Computed values

Calculations on the recoil ejection of Ga from the surface of GaAs(100)-(2×2), ending in As-S pairs (kick along the outward normal to the Ga atom, which has 3 Ga-As and 1 Ga-S bonds to the surface and lies 1.50 Å below the highest atom, 1.28 nm² cell at 0 K, one trajectory after a recoil of 9.38 eV) with r2SCAN molecular dynamics yield a displacement of Ga along the outward surface normal after 94.31 fs of 3.57 Å, a displacement of Ga along the outward surface normal after 111.55 fs of 4.08 Å, a displacement of Ga along the outward surface normal after 130.16 fs of 4.58 Å, a displacement of Ga along the outward surface normal after 150.33 fs of 5.07 Å, a displacement of Ga along the outward surface normal after 172.22 fs of 5.55 Å and a displacement of Ga along the outward surface normal after 195.6 fs of 6.01 Å.